First-principles data

C interstitial at the asymmetric Σ75 (3 $\bar{4}$ 0)/(2 $\bar{1}$1 10) grain boundary in fcc Rh (misorientation 52.2°) (MLIP stability rank 1/141 (rank 1 most stable), solute coverage 0.92 atoms/nm²) was studied in PBEsol (remark: not checked against measurements), where its solute segregation energy with respect to the most stable solute site in bulk Rh (negative for attraction) equals -0.86 eV.